Computed values

Crystal	Space group	System	Functional	Remark	Result
amorphous In-Ga-Zn oxide (In:Ga:Zn = 4:1:1)	-	O atom (bonded to 3 In; 3.53 Å from the defect) at an O vacancy holding one H (charge -1; as H on metal; the missing O was bonded to 2 In, 1 Ga and 1 Zn; nearest metals In at 1.7 Å, Ga at 1.8 Å, Zn at 2.3 Å, In at 2.5 Å and Zn at 3.8 Å)	LAK on r2SCAN geometries	such values missed their lab check; a learned potential made the glass; metals trap two of the electrons, and in HSE06 such forms are almost never as stable as charge +1	oxygen-17 quadrupolar coupling C_Q 3.79 MHz
gas-phase formation of Mo(OH)₃Cl₂ and HCl from Mo(OH)₂Cl₃ and H₂O by protonolysis	-	-	CCSD(T)//ωB97X-D3(BJ)	the same calculation in ωB97M-V missed its lab check on transition metals' reaction enthalpies	ΔrH(298 K) 7.6 kJ/mol
ZnTe	F-43m	Al on Zn's site next to interstitial H, charge 0, C3v symmetry, local vibrational mode: the highest of 3, mainly a stretch of Al-H	r²SCAN	-	proportion of the vibrational mode's kinetic energy localised on the hydrogen of the defect 0.97; proportion of the vibrational mode's kinetic energy localised on the aluminum of the defect 0.03; angle between ⟨111⟩ and the displacement of the defect H atom 0 deg
Ge(111), with one H on each top Ge atom	-	etch step I(g) → I (on the site's own Ge), with none of the surface's bonds parted (the first reaction of I• near the Ge-Ge back bond of (*Ge)3GeI), 1.25 nm² cell	r2SCAN+rVV10	this method missed its lab check on barriers; a barrierless path may exist; a lower path may exist; another bond may react more easily; its electronic state is in doubt; semilocal DFT tends to lower or remove radicals' barriers; the saddle may be that of another motion; without the halogen atom's spin-orbit coupling	saddle-point energy relative to the separated reactants -0.14 eV
H-terminated Si(001)-(2×1) under −3.0% biaxial strain	-	neutral N atom on Si's site, lateral cell size 2.22 nm²	RPBE//r2SCAN+rVV10	r2SCAN+rVV10 missed its lab check	segregation energy from the ninth atomic layer to the top atomic layer, with that site's H gone to the gas as ½ H2 (negative if favourable) -1.46 eV
pristine wurtzite ZnO(10-10)	-	reaction Zr(NMe2)4 → Zr(NMe2)3* + NMe2* (dissociative adsorption), lateral cell area of 1.34 nm²	RPBE//r2SCAN+rVV10	not checked against measurements	E_ads before reaction (negative = bound) -0.52 eV; reaction energy relative to the separated reactants -0.71 eV; energy of the product at the best site found, relative to the separated reactants -1.23 eV
product complex for the gas-phase ligand-exchange reaction WH₃Br₂ + AlH₃ → WH₄Br + AlH₂Br	-	multiplicity = 2	ωB97X-D3(BJ)	-	d(Al–Br) for the bond formed by the reaction 2.27 angstrom; Mayer bond order of the new Al–Br bond made by the reaction 1.13
reaction Si2Cl6* → 2 SiCl3* on Si-terminated PtSi(011) (axes b < a < c) precovered with 17.7 Pt per nm²	-	lateral cell area: 1.58 nm²	r2SCAN+rVV10//rev-vdW-DF2	the same calculation in rev-vdW-DF2 missed its lab check on clean surfaces' barriers; a lower path, on which other bonds change too, may exist; only an estimate, as no saddle converged	transition-state energy relative to the adsorbed reactant 0.67 eV; ETS relative to the gas-phase reactant -0.36 eV
hydroxylated anatase TiO₂(001) with 4.7 terminal OH/nm²	-	reaction O-Ti(OiPr)3* → O-TiH(OiPr)2* + Me2C=O (β-hydride elimination; following O-H* + Ti(OiPr)4 → O-Ti(OiPr)3* + iPrOH; the grafted Ti is bonded to one O and one OH of the surface), lateral cell area of 1.28 nm²	ωB97M-V//r2SCAN+rVV10	not checked against measurements; the saddle may be that of another motion	activation energy 2.09 eV; reverse activation energy from the adsorbed products 0.26 eV
SiH₃N(CH₃)₂/Si-terminated Mo₃Si(110) with an Br precoverage of 7.4 nm⁻²	-	lateral cell area: 1.35 nm²	optB88-vdW//rev-vdW-DF2	the same calculation in rev-vdW-DF2 missed its lab check on clean surfaces	binding energy to the surface (negative if bound) -0.56 eV
amorphous Ga-Zn oxide (Ga:Zn = 1:1)	-	Zn atom (bonded to 4 O; 3.90 Å from the defect) at an O vacancy (charge +2; the missing O was bonded to 2 Ga and 1 Zn; nearest metals Zn at 2.5 Å, Ga at 2.9 Å, Ga at 2.9 Å, Zn at 2.9 Å and Ga at 3.1 Å)	HSE06 on r2SCAN geometries	such values missed their lab check; a learned potential made the glass; includes a lasting rearrangement of the glass	electric quadrupole interaction constant C_Q(⁶⁷Zn) 35.7 MHz
amorphous In-Ga-O with In:Ga = 1:2	-	O atom (neighbours Ga at 1.86 Å (which has 4 O), Ga at 1.98 Å (4 O), In at 2.14 Å (6 O); 3.08 Å from the defect) at an O vacancy holding one H (charge 0; as H on metal; the missing O was bonded to 1 In and 2 Ga; nearest metals Ga at 1.7 Å, Ga at 1.9 Å, Ga at 3.0 Å, Ga at 3.2 Å and In at 3.3 Å)	r²SCAN	not checked against measurements; a learned potential made the glass; it may ionize in a larger cell; this form is never the stable one in HSE06	oxygen-17 isotropic hyperfine coupling (HFC) -86.0 MHz; smallest-magnitude ¹⁷O A-tensor principal component -72.0 MHz; ¹⁷O hyperfine tensor eigenvalue of second-largest magnitude -72.0 MHz; largest-magnitude ¹⁷O A-tensor principal component -114 MHz